Computed values

When the reaction MoH2Cp2* + O* → MoH2(cyclo[CCHCHCHCH])(Cp)* + OH* on Mo(111) is calculated with RPBE//rev-vdW-DF2, the activation barrier from the separately adsorbed reactants is 0.65 eV.
When the reaction hfac* + O* → CF3C(O)CC(CF3)O* + OH* on Cu(111) (hfac: hexafluoroacetylacetonate) is calculated with optB88-vdW//rev-vdW-DF2 (remark: the same calculation in rev-vdW-DF2 missed its lab check), the activation barrier from the separately adsorbed reactants is 0.77 eV.
We ran rev-vdW-DF2 on the reaction MoOCl4* + Si* → MoOCl3* + SiCl* on Mo/Si-terminated tetragonal MoSi2(110) (remark: this method missed its lab check; the barrier may be too low, as DFT didn't follow the whole path) and found that its activation barrier from the separately adsorbed reactants is 0.86 eV.
We ran rev-vdW-DF2 on the Langmuir–Hinshelwood step cyclo[C(C(C)(CH₃))CCC(CH₂)CHCH](a) + O(a) → cyclo[C(C(C)(CH₃))CCC(CH)CHCH](a) + OH(a) over Ru(0001) (remark: this method missed its lab check) and found that its activation barrier from the separately adsorbed reactants is 1.63 eV.
When the reaction IrCl(CO)3* + Al* → Ir(CO)3* + AlCl* on Ir(111) is calculated with rev-vdW-DF2 (remark: this method missed its lab check), the activation barrier from the separately adsorbed reactants is 0.11 eV.
We ran optB88-vdW//rev-vdW-DF2 on the reaction CH3N(CH2)NH2* + O* → CH3N(CH)NH2* + OH* on W(110) (remark: the same calculation in rev-vdW-DF2 missed its lab check) and found that its activation barrier from the separately adsorbed reactants is 1.35 eV.
We ran optB88-vdW//rev-vdW-DF2 on the reaction cyclo[C(CH2)CHCHCHCH]* + O* → cyclo[C(CH)CHCHCHCH]* + OH* on Rh(111) (remark: the same calculation in rev-vdW-DF2 missed its lab check) and found that its activation barrier from the separately adsorbed reactants is 1.71 eV.
When the surface reaction Al(CH₃)₂BrCl* + TiBr₃* → Ti(CH₃)Br₃* + Al(CH₃)BrCl* on the Al-terminated γ-TiAl(110) surface is calculated with RPBE//rev-vdW-DF2 (remark: may include the slab's own magnetism; only an estimate, as no saddle converged; further bonds break past the saddle), the activation barrier from the separately adsorbed reactants is 1.22 eV.